Calculated properties

When Hf₂CuAgGe₄ (P4̄m2) is calculated with GAM (remark: doubtful: it includes the strain energy of another functional's geometry), the ΔH_mix relative to HfCuGe₂ (P4/nmm) and HfAgGe₂ (P4/nmm) is 18.97 meV per atom.